1. hexagonal silicon carbide (SiC) (space group P6<sub>3</sub>mc, No. 186), Li_i at a pure-edge threading dislocation with b = 1/3⟨11-20⟩, 4H polytype, Burgers vector 1/3⟨11-20⟩, line along [0001], glide plane (1-100), lowest core structure found, one defect per 10.1 Å of line: DFT-r2SCAN distance from Li to its nearest atom (at the core, charge -1) 2.05 Å, Löwdin charge of Li (at the core, charge -1) 0.72 e, distance of its best site from the core's centre (charge -1) 1.3 Å, excess Voronoi volume of its best site in the clean core (charge -1) 17.3 %
2. cubic boron arsenide (BAs) (space group F-43m, No. 216), interstitial Li at the core of the 90° Shockley partial dislocation with B core atoms, Burgers vector 1/6⟨112⟩, line along ⟨110⟩, glide plane (111), core structure: glide set, with the double-period reconstruction, one defect per 13.5 Å of line: DFT-r2SCAN distance from Li to its nearest atom (at the core, charge +1) 2.15 Å, Löwdin charge of Li (at the core, charge +1) 0.77 e, distance of its best site from the core's centre (charge +1) 1.3 Å, excess Voronoi volume of its best site in the clean core (charge +1) -0.4 %
3. GaP (space group F-43m), interstitial Li at the P core of the Lomer edge dislocation, Burgers vector 1/2⟨110⟩, line along ⟨110⟩, glide plane (001), core structure: 5/7 ring, one defect per 15.4 Å of line: DFT-r2SCAN (remark: the crystal between the cell's cores is strongly sheared) distance from Li to its nearest atom (at the core, charge -1) 2.42 Å, Löwdin charge of Li (at the core, charge -1) 0.74 e, distance of its best site from the core's centre (charge -1) 4.1 Å, excess Voronoi volume of its best site in the clean core (charge -1) 7.0 %